Q: What does r2SCAN+rVV10 give for LuLaC2 (space group #166) (remark: doubtful)?
A: The Fermi velocity averaged over the Fermi surface is 3.089 10⁵ m/s.

Q: What does rev-vdW-DF2 give for PtGe2 (space group Fm-3m) (on the lattice of PtSn2) (remark: doubtful)?
A: The Fermi velocity averaged over the Fermi surface is 6.720 10⁵ m/s.

Task: estimate the vdW-DF3-opt1 result for Ag3Cu (space group #221) (remark: doubtful).
Answer: Fermi velocity averaged over the Fermi surface 9.868 10⁵ m/s

Task: estimate the r2SCAN+SOC result for SrMgAuGa (space group R3m) (remark: doubtful).
Answer: Fermi velocity averaged over the Fermi surface 5.101 10⁵ m/s

Q: What does r2SCAN meta-GGA give for La2ZnSn (space group #25)?
A: The Fermi velocity averaged over the Fermi surface is 3.061 10⁵ m/s, the direction-averaged Drude plasma frequency is 2.933 eV and the orientation-averaged ρλ product is 24.47 10⁻¹⁶ Ω m².

Task: estimate the HISS result for Zn3Al (space group #12) (+2% biaxial strain parallel to (010)) (remark: doubtful).
Answer: Fermi velocity averaged over the Fermi surface 14.55 10⁵ m/s

Task: estimate the AM05 result for LaCaPtAl (space group #160) (remark: doubtful).
Answer: Fermi velocity averaged over the Fermi surface 2.013 10⁵ m/s

Task: estimate the HSE06 hybrid DFT result for ZrZnAl2 (space group P4/mmm) (remark: doubtful).
Answer: Fermi velocity averaged over the Fermi surface 10.02 10⁵ m/s

Q: What does HSE06 hybrid DFT give for ScZrRh2 (space group #123) (remark: doubtful)?
A: The Fermi velocity averaged over the Fermi surface is 4.427 10⁵ m/s.

Q: What does optB88-vdW give for YZrInGa (space group #99) (in the ScZrInGa lattice) (remark: doubtful)?
A: The Fermi velocity averaged over the Fermi surface is 2.999 10⁵ m/s.

Q: What does GGA-PBEsol give for TiIrCoAl (space group #216)?
A: The Fermi velocity averaged over the Fermi surface is 3.360 10⁵ m/s, the modulus of rigidity (Hill average) is 95.95 GPa, the Young's modulus (Voigt–Reuss–Hill average) is 251.2 GPa, the C11 is 301.8 GPa, the C12 is 177.8 GPa and the C44 is 128.6 GPa.

Q: What does r2SCAN meta-GGA give for ordered ScTe0.5S0.5 (space group #160)?
A: The Fermi velocity averaged over the Fermi surface is 2.818 10⁵ m/s.

Q: What does vdW-DF3-opt1 give for Sc2RuNi (space group #123) (remark: doubtful)?
A: The Fermi velocity averaged over the Fermi surface is 3.840 10⁵ m/s.

Q: What does r2SCAN+SOC give for BaCu3 (space group #166) (in the BaPt3 lattice) (remark: doubtful)?
A: The Fermi velocity averaged over the Fermi surface is 5.762 10⁵ m/s.

Task: estimate the DFT-LDA result for ZrGa2 (space group #191) (sheared by +1.5% between the [0001] and [11-20] axes) (remark: doubtful).
Answer: Fermi velocity averaged over the Fermi surface 4.786 10⁵ m/s

Q: What does r2SCAN meta-GGA give for MgZr3 (space group #139) (+0.75% biaxial strain parallel to (001))?
A: The Fermi velocity averaged over the Fermi surface is 2.389 10⁵ m/s, the E(ε) − E(0) is 1.054 meV atom⁻¹ and the mean in-plane stress σ∥ (positive = tensile) is 1.042 GPa.

Task: estimate the SG4 result for alpha-VIr (space group #65) (ε_[100] = -0.5%, uniaxial).
Answer: Fermi velocity averaged over the Fermi surface 2.705 10⁵ m/s, E(ε) − E(0) 0.264 meV atom⁻¹ and σ_uniaxial (tensile > 0) -1.434 GPa

Q: What does HSE06 hybrid DFT give for InCuSb2 (space group P2/m) (on the lattice of InAuSb2) (remark: doubtful)?
A: The Fermi velocity averaged over the Fermi surface is 8.739 10⁵ m/s.

Task: estimate the r2SCAN meta-GGA result for AuPAs (space group P3m1) (remark: doubtful).
Answer: Fermi velocity averaged over the Fermi surface 10.55 10⁵ m/s

Q: What does HSE06 hybrid DFT give for VTaP2 (space group #164) (in the VWP2 lattice) (remark: doubtful)?
A: The Fermi velocity averaged over the Fermi surface is 3.482 10⁵ m/s.

Q: What does HSE06 hybrid DFT give for AuSn2In (space group #119) (in the AuAg2In lattice) (remark: doubtful)?
A: The Fermi velocity averaged over the Fermi surface is 14.38 10⁵ m/s.

Task: estimate the DFT-LDA result for Ba2ZnCu (space group #123) (in the Ba2AuCu lattice) (remark: doubtful).
Answer: Fermi velocity averaged over the Fermi surface 3.827 10⁵ m/s

Task: estimate the r2SCAN meta-GGA result for Cd2PtAg (space group P4/mmm) (remark: doubtful).
Answer: Fermi velocity averaged over the Fermi surface 9.187 10⁵ m/s

Task: estimate the r2SCAN meta-GGA result for Zr2TiAu (space group #123) (in the Zr2TiCu lattice) (remark: doubtful).
Answer: Fermi velocity averaged over the Fermi surface 2.837 10⁵ m/s

Task: estimate the r2SCAN meta-GGA result for ZrHfMo (space group #156) (remark: doubtful).
Answer: Fermi velocity averaged over the Fermi surface 3.415 10⁵ m/s

Q: What does HSE06 hybrid DFT give for B11 AgTi (space group P4/nmm) (remark: doubtful)?
A: The Fermi velocity averaged over the Fermi surface is 3.757 10⁵ m/s.

Q: What does PBEsol+D3(BJ) give for MgSn (space group #187) (remark: doubtful)?
A: The Fermi velocity averaged over the Fermi surface is 12.69 10⁵ m/s.

Q: What does MS-PBEl give for Ru2RhNi (space group P2/m)?
A: The Fermi velocity averaged over the Fermi surface is 3.694 10⁵ m/s.

Task: estimate the GGA-PBEsol result for Rh2CuV (space group #225).
Answer: Fermi velocity averaged over the Fermi surface 2.608 10⁵ m/s

Task: estimate the TPSS result for Sr2PtPd (space group Fm-3m) (remark: doubtful).
Answer: Fermi velocity averaged over the Fermi surface 4.494 10⁵ m/s

Q: What does HSE06 hybrid DFT give for MgScRhSn (space group #216) (remark: doubtful)?
A: The Fermi velocity averaged over the Fermi surface is 7.678 10⁵ m/s.

Task: estimate the r2SCAN+SOC result for CdZn2Ga (space group #123) (in the AuZn2Ga lattice) (remark: doubtful).
Answer: Fermi velocity averaged over the Fermi surface 14.05 10⁵ m/s